Simulation summary

[rev-vdW-DF2//PBE0-D3(BJ)] gas-phase reaction WOBr → WO + Br (remark: not checked against measurements; spin-orbit coupling is treated only roughly; a ground state's spin is unsure): reaction enthalpy at 298 K = 373.5 kJ/mol
[optB88-vdW//PBE0-D3(BJ)] gas-phase reaction WO2F → WO2 + F: reaction enthalpy at 298 K = 607.3 kJ/mol